## conversion of adsorbed TaCl5 and adsorbed AlCl3 into adsorbed AlCl4 and adsorbed TaCl4 on Al-terminated Al3Ta(110)
harmonic transition-state theory on rev-vdW-DF2 results
remark: this method missed its lab check on barriers; the program warned about an electronic state; close to its periodic image, so may depend on the cell's size; the barrier may be too low, as DFT didn't follow the whole path
log10 of the reverse rate constant in s⁻¹ at 300 °C, per site at unit coverages: -0.2

## the reaction COOH* → CO2* + H* on Si-terminated NbSi2(10-12)
harmonic transition-state theory on rev-vdW-DF2 results
remark: this method missed its lab check on barriers; the surface itself rearranges
log10 of the reverse rate constant in s⁻¹ at 300 °C, per site at unit coverages: 4.2

## H2O* → OH* + H* on Ru(10-15) precovered with 13.3 O/nm², 1.35 nm² cell
harmonic transition-state theory on RPBE//rev-vdW-DF2 results
remark: the layer rearranges into a higher form than its reference, and a lower one may exist; the barrier may be too high, as the path starts above the reactants' lowest state; the search may have missed a lower arrangement of the layer
log10 of the reverse rate constant in s⁻¹ at 300 °C, per site at unit coverages: 10.0

## surface reaction H2O(ads) + O(ads) → 2 OH(ads) on Co/Si-terminated CoSi(100)
harmonic transition-state theory on optB88-vdW//rev-vdW-DF2 results
remark: the same calculation in rev-vdW-DF2 missed its lab check on barriers
log10 of the reverse rate constant in s⁻¹ at 300 °C, per site at unit coverages: 8.0